First-principles data

m-hafnium oxide, nitrogen-hydrogen pair (N_O–H_i), oxygen site having 3 hafnium neighbours, mean distance 2.08 Å, excess of spin-up over spin-down worth 1 μB at charge +1 and 0 μB at charge 0 | DD-r2SCAN (remark: one charge is never the lowest (negative U); the host also self-traps holes; such values missed their lab check) | E_em for hole capture at q = 0 (vertical, if radiative) 0.43 eV | vertical hole photoionization energy of the defect in charge state +1 3.10 eV